First-principles data

Q: What does RPBE give for substitutional Al on W sites at the WSi₂(110)/TiN(111) interface (tetragonal WSi₂, Ti-terminated TiN) (one solute atom per 0.71 nm², matched at 4:9 surface cells, rotated by 0.2°, TiN strained by 1.2% and 0.4%) (remark: not checked against measurements; an idealized interface, with no sites tried inside the TiN)?
A: The energy change on moving the solute from a substitutional site in bulk WSi₂ to the most stable segregation site is -2.04 eV.

Task: estimate the RPBE result for Co_Si at the (114)[11̄0] symmetric tilt grain boundary in C11b WSi₂ (one solute atom per 0.82 nm²) (remark: not checked against measurements).
Answer: energy change on moving the solute from a substitutional site in bulk WSi₂ to the most stable segregation site -2.37 eV